ScPd2In7 (space group #139) | SevenNet-0 (machine-learned potential) (remark: without LO-TO splitting) | top optical phonon 139 cm⁻¹
V3SiC (space group #62) | GGA-PBEsol (remark: without LO-TO splitting) | top optical phonon 747 cm⁻¹
TiCu2Al (space group #194) | GGA-PBEsol (remark: without LO-TO splitting) | top optical phonon 358 cm⁻¹
SrPtAuSn2 (space group #129) | GGA-PBEsol (remark: without LO-TO splitting) | top optical phonon 187 cm⁻¹
SrAuAg2 (space group #160) | GGA-PBEsol (remark: without LO-TO splitting) | top optical phonon 165 cm⁻¹
CdSiPAs (space group #9) | GGA-PBEsol (remark: without LO-TO splitting) | top optical phonon 468 cm⁻¹
NiCu2Al2 (space group Cm) | EAM (force field) (remark: without LO-TO splitting) | top optical phonon 298 cm⁻¹
Cu2CdSiS2Te2 (space group #42) | GGA-PBEsol (remark: without LO-TO splitting) | top optical phonon 426 cm⁻¹
BaMgSnAs2 (space group #36) | GGA-PBEsol (remark: without LO-TO splitting) | top optical phonon 270 cm⁻¹
ZrNbCGe (space group #164) | GGA-PBEsol (remark: without LO-TO splitting) | top optical phonon 623 cm⁻¹
ZrSnS2Se2 (space group #31) | PET-OMat-S+D3(BJ) (machine-learned potential) (remark: without LO-TO splitting) | top optical phonon 315 cm⁻¹
Y3AuZn2 (space group #164) | GGA-PBEsol (remark: without LO-TO splitting) | top optical phonon 164 cm⁻¹
V7Cr (space group I4/mmm) | PET-OMat-S (machine-learned potential) (remark: without LO-TO splitting) | top optical phonon 275 cm⁻¹
Y2CS (space group #194) | GGA-PBEsol (remark: without LO-TO splitting) | top optical phonon 536 cm⁻¹
Co2PtNi3 (space group #166) | PET-OMat-S (machine-learned potential) (remark: without LO-TO splitting) | top optical phonon 278 cm⁻¹
ScAu5 (space group P-62m) | GGA-PBEsol (remark: without LO-TO splitting) | top optical phonon 206 cm⁻¹
Pd3Au2In2Sn (space group #160) | GGA-PBEsol (remark: without LO-TO splitting) | top optical phonon 206 cm⁻¹
NaF3 (space group #166) | vdW-DF2 (remark: without LO-TO splitting) | top optical phonon 470 cm⁻¹
YGaI4 (space group #12) | DFT-LDA (remark: without LO-TO splitting) | top optical phonon 186 cm⁻¹
Rh3Ni4 (space group #139) | SevenNet-l3i5 (machine-learned potential) (remark: without LO-TO splitting) | top optical phonon 291 cm⁻¹
PtAgCu2 (space group #123) | PET-OMat-S (machine-learned potential) (remark: without LO-TO splitting) | top optical phonon 214 cm⁻¹
Sc4Pd2NiZn (space group #166) | PET-OMat-S (machine-learned potential) (remark: without LO-TO splitting) | top optical phonon 235 cm⁻¹
HfPd4In3 (space group I4/mmm) | SevenNet-0 (machine-learned potential) (remark: doubtful: it relaxed to a cell whose proportions differ from the given one's by over 8%; without LO-TO splitting) | top optical phonon 157 cm⁻¹
Ca2Nb2O7 (space group #12) | MACE-MPA-0 (machine-learned potential) (remark: without LO-TO splitting) | top optical phonon 768 cm⁻¹